DFT results

Compound; Space group; System; Method; Atomic volume [A^3/atom]
Ir3Se2Te4; C2/m; +0.75% uniaxial strain along [100]; PET-OMat-S (machine-learned potential); 23.1
GeC; R3m; -; HSE06; 11.9